Calculated properties

1. Co2NiCu [P21/m], -1.5% uniaxial strain along [100]: r2SCAN net magnetic moment μ 1.1 μB per atom
2. 2H-VS₂ [P6₃/mmc]: r²SCAN+rVV10 net magnetic moment μ 0.3 μB per atom
3. Au₄FeV [Cmmm]: MGGAC net magnetic moment μ 0.4 μB per atom
4. NbMnSr₂O₆ [I4/m]: LAK net magnetic moment μ 0.4 μB per atom
5. Chevrel-phase Mo₆NpSe₈: MGGAC net magnetic moment μ 0.2 μB per atom
6. ScMn2Al5 [I4/mmm]: SOGGA11 net magnetic moment μ 0.0 μB per atom
7. Mn2AlIn [P4/mmm]: r2SCAN net magnetic moment μ 1.7 μB per atom
8. SnAgMn₂Te₄ [I-42m], on the lattice of Mn2AgSnSe4: v2-sregTM net magnetic moment μ 0.0 μB per atom
9. Cu₇Co [P-6m2], on the lattice of Cu7Ag: PBEsol net magnetic moment μ 0.1 μB per atom
10. Ni, +1.5% uniaxial strain along [111], other dimensions held: r²SCAN+SOC net magnetic moment μ 0.7 μB per atom; vs experiment: unstrained Ni (Fm-3m): saturation moment per atom 0.6 μB (bulk value)
11. VNi₂AuS₄ [P-42m]: HSE06 net magnetic moment μ 0.2 μB per atom
12. IrFeCaGe₂ [I-4m2]: PBEsol net magnetic moment μ 0.2 μB per atom
13. EuCsTe₂ [P6₃/mmc], +2.4% uniaxial strain along [0001], other dimensions held: PBEsol+SOC net magnetic moment μ 1.6 μB per atom
14. VFe2 [I4/mmm]: OFR2 (remark: doubtful) net magnetic moment μ 1.1 μB per atom
15. Mn2CoMg [F-43m]: LDA (remark: doubtful) net magnetic moment μ 0.3 μB per atom
16. Bi₂FeNaO₆ [R3]: r2SCAN net magnetic moment μ 0.5 μB per atom
17. CuCo₃ [P-6m2], +1.6% biaxial strain in the (0001) plane: WC net magnetic moment μ 1.2 μB per atom
18. Al₂Pd₅U [I4/mmm]: PBEsol+SOC net magnetic moment μ 0.2 μB per atom
19. PbFeTeO₆ [P-31c]: r2SCAN (remark: doubtful) net magnetic moment μ 0.2 μB per atom
20. VTe [Cmcm], +1.2% uniaxial strain along [100]: HSE06 net magnetic moment μ 0.0 μB per atom
21. AlNi₇ [Fm-3m]: r2SCAN net magnetic moment μ 0.5 μB per atom
22. Rh₁₃Cr₃ [Amm2], at 4 GPa: PBEsol net magnetic moment μ 0.1 μB per atom
23. 1T-VTe₂, +1% uniaxial strain along [0001]: rev-vdW-DF2 net magnetic moment μ 0.3 μB per atom
24. Zr4Ir4FeCoNi2Al4 [I-42m], +4.5% biaxial strain in the (001) plane, other dimensions held: PBEsol net magnetic moment μ 0.1 μB per atom